compound & system & functional & remark & C_Q(¹⁷O) [MHz] \\
\hline
amorphous InGaZnO4 of low density (4.75 g/cm³) & O atom (bonded to 1 In, 1 Ga and 1 Zn at 1.84 to 2.09 Å) (the higher in coupling of 2 such), defect-free, quenched sample 2 & LAK on r²SCAN geometries & such values missed their lab check; a learned potential made the glass & 3.90 \\